Crystal & Symmetry & System & Theory & Remark & Result \\
\hline
Σ5 (430)/(100)[001] asymmetric tilt grain boundary in rock-salt TiN & - & - & DFT-r2SCAN & not checked against measurements & work of separation 2.13 J/m² \\
rutile germanium dioxide & #136 & Zr-for-Ge substitution & DFT-r2SCAN & - & distance from the Zr atom to its nearest neighbour, O (charge +1) 1.94 Å; displacement of the Zr atom from the lattice site (charge +1) 0.32 Å; distance from the Zr atom to its nearest neighbour, O (charge 0) 2.03 Å; displacement of the Zr atom from the lattice site (charge 0) 0.01 Å \\
one H-for-Si substitution 4.4 Å deep in tetragonal WSi$_{2}$(112) with Si termination & - & H sits at the side of the vacancy, whose formation is included & rev-vdW-DF2 & this method missed its lab check on pure metals & substitution energy (H taken from gaseous ½ H2, Si returned to solid Si) 2.21 eV \\
monoclinic gallium oxide & - & Zn-for-Ga substitution, most stable configuration of each charge state & DFT-HSE06 & the supercell may bias an open shell's anisotropy; a charge isn't stable at this strain; not checked against measurements & transition level above the valence band top at +2% biaxial strain in the (001) plane (+1/0) 0.849 eV \\
porous organosilicate glass (SiCOH) with two methyl groups to three Si (modelled as Si27C18O45H54) & - & reaction Si-O + HF → Si-F + H-O of one molecule with one Si-O bond, at one 1.62 Å bond picked as typical, with the attacked Si bonded to 3 O and 1 C, and the leaving O to 2 Si at an angle of 141° to the bond & PBE0-D3(BJ) on r²SCAN+rVV10 geometries & not checked against measurements; the glass is a bond-switching model & energy of the molecule beside the bond before it reacts (relative to the free gas and the empty glass) -0.39 eV \\
reaction in water of the NH$_{2}$O⁻ anion with the silicon nitride model compound Si(OH)$_{3}$-NH$_{2}$ to break the Si–N bond & - & extra explicit waters: 3, etchant: 1 M, mechanism: associative & ωB97M-V/SMD//B3LYP-D4 & this method missed its lab check & electronic energy of the reactant complex relative to the separated reactants -89.9 kJ/mol; electronic energy of the first transition state relative to the separated reactants (Si-O forms) -53.7 kJ/mol; electronic energy of the first intermediate relative to the separated reactants (adduct) -73.8 kJ/mol; electronic energy of the second transition state relative to the separated reactants (H transfer) -48.2 kJ/mol; electronic energy of the second intermediate relative to the separated reactants (adduct) -74.2 kJ/mol; electronic energy of the third transition state relative to the separated reactants (H transfer) -65.5 kJ/mol \\
isolated Pd atom on suspended graphene with a 555-777 reconstructed double vacancy & - & - & RPBE on r²SCAN+rVV10 geometries & not checked against measurements & barrier to pass through the sheet from where it lands 5.15 eV \\
the aqueous reaction H2O2 + SiH(SiH3)3 → H2O + Si(OH)(SiH3)3 & - & undissociated molecules at 1 mol/L in pure water, no explicit solvent & DLPNO-CCSD(T)/CBS//B3LYP-D4 plus ωB97M-V/SMD solvation & checked against only a few measurements & Gibbs energy of reaction at 25 °C -401.8 kJ/mol \\